Calculated properties

- low-density amorphous structure of InGaZnO4 at 5.24 grams per cubic centimetre, O atom (bonded to 2 In, 1 Ga and 1 Zn; 3.29 Å from the defect) at an O vacancy holding one H (charge +1; as H on metal; the missing O was bonded to 1 In, 1 Ga and 1 Zn; nearest metals Zn at 1.9 Å, In at 2.2 Å, Zn at 2.7 Å, Ga at 2.9 Å and In at 3.2 Å): r2SCAN meta-GGA (remark: such values missed their lab check; a learned potential made the glass) quadrupole coupling C_Q of ¹⁷O -2.72 MHz, field-gradient asymmetry η 0.59